Computed values

2H-AlN, S(N)-Ga(Al) complex, charge 0, spin 1/2, about Cs symmetry, nucleus: Al with 4 N at 1.86 to 1.91 Å, 3.31 Å from the atom with the most spin
functional: r²SCAN on HSE06 geometries
remark: the isotropic part lacks core polarization
isotropic ²⁷Al hyperfine coupling a: 38.3 MHz
axial ²⁷Al hyperfine coupling b (A∥ = a + 2b): 1.67 MHz